We ran DFT-r2SCAN on titania(B) (No. 12) and found that its minimum first-shell distance around Ti is 1.764 Å and its maximum first-shell Ti–neighbour separation r_max is 2.132 Å. We ran DFT-r2SCAN on Ni6Sc4TiV (No. 12) and found that its minimum first-shell distance around Ti is 2.441 Å and its maximum first-shell Ti–neighbour separation r_max is 2.602 Å.